DFT results

[DFT-PBE] WNb in Pm3̄m, under 4 GPa pressure: lattice constant a = 3.220 Å, density = 13.77 g/cm³, mean distance to the nearest neighbour = 2.789 Å
[rev-vdW-DF2] WMoS₂Te₂ in P6̄m2: lattice constant a = 3.335 Å, lattice constant c = 13.31 Å, density = 7.760 g/cm³, mean distance to the nearest neighbour = 2.579 Å